- bare W(110) surface, reaction MoO2Cl2 → MoOCl2* + O* at a full inhibitor layer of 3-hexyne (bound by hexyne → C6H9* + ½ H2; 3.4 per nm²), 1.48 nm² cell: rev-vdW-DF2//r²SCAN+rVV10 (remark: not checked against measurements; from a constrained structure, not a true saddle; the top may be a constrained point on the way into the layer) ΔE‡ relative to the separated reactants 0.05 eV, change in transition-state energy due to the inhibitor (inhibited − uninhibited, most favorable site on each) 4.43 eV
- amorphous SiO₂ with 4.1×10¹⁴ OH/cm², reaction O-H* + Hf(OtBu)4 → O-Hf(OtBu)3* + tBuOH (Hf(OtBu)4 = tetrakis(tert-butoxo)hafnium) at a full inhibitor layer of bis(dimethylamino)dimethylsilane (bound by SiMe2(NMe2)2 + H* → SiC4H12N* + C2H7N; 2.1 per nm²), less one molecule per cell,, 1.45 nm² cell: ωB97M-V//r²SCAN+rVV10 (remark: not checked against measurements; one patch of a glass that a learned potential made; the reference layer relaxed to a lower form; the slab has a lower form) ΔE‡ relative to the separated reactants -0.74 eV, final-state energy with products adsorbed, relative to reactants at infinite separation -1.27 eV, reaction energy including product desorption, relative to the separated reactants -0.84 eV